DFT results

[r²SCAN] FePW (Pnma): mass per unit volume = 12.61 g/cm³, energy relative to competing phases = 25 meV/atom, atomization energy per atom = 5.62 eV/atom, density of states at the Fermi energy = 0.59 per eV per atom
[PBEsol] HgSnTe4Tl2 (I-42m): mass per unit volume = 8.26 g/cm³, density of states at the Fermi energy = 0.04 per eV per atom
[r²SCAN] Fe2Si2Zr (I4/mmm): mass per unit volume = 6.03 g/cm³, energy relative to competing phases = -22 meV/atom, atomization energy per atom = 5.43 eV/atom, density of states at the Fermi energy = 0.26 per eV per atom
[r²SCAN] Au3NTh (P4/nmm): mass per unit volume = 14.19 g/cm³, energy relative to competing phases = 17 meV/atom, atomization energy per atom = 5.04 eV/atom, density of states at the Fermi energy = 0.21 per eV per atom
[PBE] C3OTh4 (Pm-3m): mass per unit volume = 10.96 g/cm³, energy relative to competing phases = 21 meV/atom, atomization energy per atom = 7.42 eV/atom, density of states at the Fermi energy = 0.59 per eV per atom
[PBE] Au10Ba5Cs3Sn2 (R-3m): mass per unit volume = 7.17 g/cm³, energy relative to competing phases = 29 meV/atom, atomization energy per atom = 3.02 eV/atom, density of states at the Fermi energy = 0.63 per eV per atom
[r²SCAN+U] Ga2Ni4O17Sr6 (C2): mass per unit volume = 5.24 g/cm³, energy relative to competing phases = 24 meV/atom
[r²SCAN+rVV10] Cu4S4Ti (I-42m): mass per unit volume = 4.68 g/cm³, energy relative to competing phases = -39 meV/atom, atomization energy per atom = 4.47 eV/atom
[r²SCAN] LaN2Ni2Sr (P-4m2): mass per unit volume = 6.20 g/cm³, energy relative to competing phases = 5 meV/atom, atomization energy per atom = 4.92 eV/atom, density of states at the Fermi energy = 0.22 per eV per atom
[PBEsol] ScNi3Os3P4 (P-6): mass per unit volume = 10.80 g/cm³, density of states at the Fermi energy = 0.40 per eV per atom
[r²SCAN] MgBH (R-3m): mass per unit volume = 2.01 g/cm³, atomization energy per atom = 3.51 eV/atom, density of states at the Fermi energy = 0.181 per eV per atom
[r²SCAN] MgNi6Sb (Fm-3m): mass per unit volume = 8.55 g/cm³, energy relative to competing phases = 79 meV/atom, atomization energy per atom = 4.11 eV/atom, density of states at the Fermi energy = 0.62 per eV per atom
[r²SCAN+rVV10] PbCuAsS3 (Pmn21): mass per unit volume = 5.46 g/cm³, energy relative to competing phases = 11 meV/atom, atomization energy per atom = 3.65 eV/atom [observed: density 5.38 g/cm³ (seligmannite)]
[r²SCAN+rVV10] Cl6HgSn (R-3): mass per unit volume = 4.47 g/cm³, energy relative to competing phases = 25 meV/atom, atomization energy per atom = 2.54 eV/atom
[r²SCAN] Ac6O10 (P-1): mass per unit volume = 8.47 g/cm³, atomization energy per atom = 6.48 eV/atom
[r²SCAN+rVV10] N3ReSi (P-3m1): mass per unit volume = 8.23 g/cm³, energy relative to competing phases = 87 meV/atom, atomization energy per atom = 6.03 eV/atom, density of states at the Fermi energy = 0.07 per eV per atom
[r²SCAN+rVV10] Ge2PtSiTh (I4mm): mass per unit volume = 10.56 g/cm³, energy relative to competing phases = 122 meV/atom, atomization energy per atom = 5.78 eV/atom, density of states at the Fermi energy = 0.32 per eV per atom
[r²SCAN+rVV10] ordered Ba0.5Sr0.5Pt (Pmmn): mass per unit volume = 9.32 g/cm³, energy relative to competing phases = 41 meV/atom, atomization energy per atom = 4.91 eV/atom, density of states at the Fermi energy = 0.10 per eV per atom
[r²SCAN] ordered Mg0.5Zn0.5O (I41/amd): mass per unit volume = 5.31 g/cm³, energy relative to competing phases = 46 meV/atom, atomization energy per atom = 4.47 eV/atom
[r²SCAN+rVV10] Ba4Ge4H (Pmmn): mass per unit volume = 5.24 g/cm³, energy relative to competing phases = 32 meV/atom, atomization energy per atom = 3.74 eV/atom, density of states at the Fermi energy = 0.38 per eV per atom
[r²SCAN+rVV10] Cl4Cs5Te (I4/m): mass per unit volume = 4.24 g/cm³, energy relative to competing phases = 45 meV/atom, atomization energy per atom = 3.21 eV/atom
[r²SCAN] As4Bi3O16Y (P1): mass per unit volume = 6.67 g/cm³, energy relative to competing phases = 15 meV/atom, atomization energy per atom = 4.54 eV/atom
[r²SCAN+rVV10] CdLa2Ni2 (Cmmm): mass per unit volume = 7.47 g/cm³, energy relative to competing phases = -6 meV/atom, atomization energy per atom = 4.25 eV/atom, density of states at the Fermi energy = 0.73 per eV per atom
[r²SCAN] BiF5Na2 (Cm): mass per unit volume = 4.71 g/cm³